{"compound": "amorphous Si3N4 with 4.3×10¹⁴ cm⁻² NH2 and 4.3×10¹⁴ cm⁻² NH", "system": "reaction N-H* + HfCp(NMe2)3 → N-Hf(C5H5)(NMe2)2* + HNMe2 (HfCp(NMe2)3 = (cyclopentadienyl)tris(dimethylamido)hafnium) at a full inhibitor layer of butyltrihydroxysilane (bound by Si(nBu)(OH)3 + NH2* → SiC4H11O3* + NH3; 3.4 per nm²), 1.16 nm² surface unit cell", "method": "optB88-vdW//r2SCAN+rVV10", "remark": "not checked against measurements; from a constrained structure, not a true saddle; its edge-sharing tetrahedra may be unusually reactive; one patch of a glass that a learned potential made; the slab has a lower form", "transition-state energy referenced to the reactants at infinite separation [eV]": 6.08, "activation barrier relative to the adsorbed state [eV]": 7.12, "increase in TS energy caused by the inhibitor, relative to the uninhibited surface, each at its best site [eV]": 6.70}
{"compound": "bare Cu(111)", "system": "reaction [C2H3O2]* + AlMe2(OiPr) → Me* + [C2H3O2]AlMe(OiPr)* (AlMe2(OiPr) = isopropoxodimethylaluminium) at a full inhibitor layer of acetic acid (bound by AcOH → C2H3O2* + ½ H2; 6.7 per nm²), less one molecule per cell,, 1.48 nm² cell", "method": "optB88-vdW//r2SCAN+rVV10", "remark": "not checked against measurements", "transition-state energy referenced to the reactants at infinite separation [eV]": -0.62, "activation barrier relative to the adsorbed state [eV]": 0.60, "energy of the adsorbed products relative to the separated reactants [eV]": -2.10}